Simulation summary

Compound & Space group & System & Functional & Remark & Result \\
\hline
TaNbW6 & P4/mmm & - & DFT-PBEsol & without LO-TO splitting & highest phonon wavenumber at q = 0 (without LO–TO splitting) 255 1/cm \\
scandium copper sulfide ScCu$_{5}$S & P4/mmm & with the lattice vectors of ScPd$_{5}$S & DFT-r2SCAN & - & electronic DOS in a window of about ±0.2 eV centered on the Fermi energy 0.493 states/eV per atom \\